First-principles data

* pyrargyrite silver orthothioantimonite, 2 GPa: DFT (PBE) lowest q = 0 optical phonon frequency ν_opt (minus sign if imaginary) 18.56 cm⁻¹